Calculated properties

SiO₂ (amorphous, surface OH: 4.1 nm⁻²), band of the Si-O stretch of O bonded to Hf and Si (mixed with the antisymmetric Hf-O stretch of O bonded to Hf and Si; Si-O stretch of OH bonded to Si; the lower in wavenumber of 2 such; one mode per cell) at the reacting site after the step O-H* + O-HfI3* → (O)2HfI2* + HI (earlier: HfI4 binds at O-H and loses I as HI), A_cell = 1.5 nm²; rev-vdW-DF2 (remark: not checked against measurements; one small patch, and a learned potential made the glass; the product may have lower forms); surface-normal component of the infrared intensity per cell 0.1 km/mol